DFT results

[PBEsol] Mg3Zn3S5Se (P1): computed band gap Eg = 2.51 eV
[HSE06] SrCaIrGaO₆ (No. 8), -2% [001] uniaxial strain: net magnetization = 0.20 μB per atom
[PET-OMat-S (machine-learned potential)] Ti5Pb (Cmmm): cell volume per atom = 18.4 Å^3/atom
[r2SCAN+D3(BJ)] Zn4Se3 (R-3m): mass density = 6.248 g cm⁻³, avg. NN distance rNN = 2.615 Å, lattice parameter along the a axis = 3.702 Å, cell length c = 33.47 Å, average distance from the Zn site to its first coordination shell = 2.629 Å